[revTPSS] Sn2SiGe3 in P3m1, neutral Sn vacancy (site 1 of 4), 36-atom cell, from the pure elements (remark: doubtful: it includes the strain energy of another functional's geometry): E_form = 1.82 eV
[PBE+D3] monoclinic GaInO3, neutral O vacancy (site 1 of 3), 30-atom cell, from the pure elements (remark: doubtful: it includes the strain energy of another functional's geometry): E_form = 3.84 eV
[r²SCAN] Al2Ru4NbTi in R-3m, #166, neutral C in an interstitial position, 32-atom cell, from the pure elements (remark: doubtful: it includes the strain energy of another functional's geometry): E_form = 1.05 eV
[MACE-MPA-0 (machine-learned potential)] Sr2CaO3 in P-3m1, neutral O vacancy (next to 6 Sr), under -2.4% of biaxial strain in the (0001) plane ({111} on the underlying cubic axes), 24-atom cell, from the pure elements: E_form = 6.51 eV
[PET-OMat-S (machine-learned potential)] TiZrHfN3 in P3m1, #156, neutral Ti-on-Hf antisite defect, 24-atom cell, from the pure elements: E_form = 0.23 eV
[PET-OMAD-S (machine-learned potential)] AlGaMgSe4 in I-4, #82, neutral interstitial Mg, 35-atom cell, from the pure elements: E_form = -0.21 eV
[PBEsol] α-quartz BeF2, neutral Be vacancy, 27-atom cell, Be-rich (remark: doubtful: it includes the strain energy of another functional's geometry): E_form = 12.15 eV
[PET-OMat-S (machine-learned potential)] Ga2InP3 in I-4m2, #119, neutral H in an interstitial position, 30-atom cell, from the pure elements: E_form = 1.04 eV
[PBEsol] Si5C3 in Pm, #6, neutral Si vacancy (site 2 of 5), 32-atom cell, Si-rich: E_form = 3.31 eV
[PBEsol+D3] Cs2SbCl6 in I4_1/amd, #141, neutral Cl vacancy (site 3 of 4), 36-atom cell, from the pure elements (remark: doubtful: it includes the strain energy of another functional's geometry): E_form = 1.45 eV
[r²SCAN] Ga3InB2P6 in P3m1, #156, neutral H in an interstitial position, 36-atom cell, from the pure elements (remark: doubtful: it includes the strain energy of another functional's geometry): E_form = 0.25 eV
[PBE] MgZnO2 in P-4m2, neutral O vacancy, 32-atom cell, from the pure elements: E_form = 4.66 eV
[PBEsol] Pb6SSe3Te2 in P3m1, #156, neutral Cu in an interstitial position, 48-atom cell, from the pure elements (remark: doubtful): E_form = 0.77 eV
[PET-OMAD-S (machine-learned potential)] MgTi2O4 in I41/amd, neutral Mg vacancy, 28-atom cell, from the pure elements: E_form = 1.64 eV
[PBEsol] HfTi2NbN4 in P-1, neutral N vacancy (next to 2 Hf, 1 Nb and 3 Ti), 32-atom cell, from the pure elements: E_form = 2.84 eV
[PET-OMat-S (machine-learned potential)] Al2CoRh in P4/mmm, #123, neutral Rh vacancy, 32-atom cell, from the pure elements: E_form = 2.45 eV
[rev-vdW-DF2] Mo3WSe2Te6 in P3m1, #156, neutral Te vacancy (site 3 of 6), 36-atom cell, from the pure elements: E_form = 2.57 eV
[PET-MAD-S 1.6 (machine-learned potential)] Ti2CN in R-3m, #166, neutral N-on-C antisite defect, 28-atom cell, from the pure elements: E_form = -1.81 eV
[SevenNet-l3i5 (machine-learned potential)] SrCaTi2O6 in I-42m, neutral O vacancy (site 2 of 2), 40-atom cell, from the pure elements: E_form = 4.95 eV
[MACE-MPA-0 (machine-learned potential)] TiWTaC3 in Imm2, neutral W vacancy, 30-atom cell, from the pure elements: E_form = 3.33 eV
[PBEsol] GeSiO4 in P21/c, neutral Si vacancy, 36-atom cell, from the pure elements: E_form = 14.68 eV
[SevenNet-l3i5 (machine-learned potential)] Mg3CTe in Pm-3m, #221, neutral C vacancy, 40-atom cell, from the pure elements: E_form = 0.77 eV
[PBE+D3] In3Te4 in Fd-3m, #227, neutral C in an interstitial position, 28-atom cell, In-rich (remark: doubtful: it includes the strain energy of another functional's geometry): E_form = 3.13 eV
[BLYP] CaMgZn4As4 in P-1, neutral Cu interstitial, 30-atom cell, from the pure elements (remark: doubtful: it includes the strain energy of another functional's geometry): E_form = 2.12 eV